Computed values

Compound & Space group & Case & Functional & Remark & Result \\
\hline
tetragonal NiAgIn$_4$ & P4/mmm, no. 123 & at 6 GPa & PET-OMat-S (machine-learned potential) & - & mean atomic volume 21 Å³ per atom \\
triclinic AgCuCdSnSeS$_3$ & P1, no. 1 & +3% biaxial strain in the (010) plane & HSE06 hybrid DFT & - & computed energy gap 1.0 eV \\
B20 RuGe & P213 & +2.25% biaxial strain in the (111) plane & GGA-PBEsol & - & min. optical phonon freq. at Γ (imag. as negative) 114.0 cm-1 \\
Br6K2LaRb & R3, #146 & in the RbK2LaI6 lattice & HSE06+BSE & doubtful & lowest direct exciton binding energy 2.251 eV; n$_{BSE}$(589 nm) 1.733 \\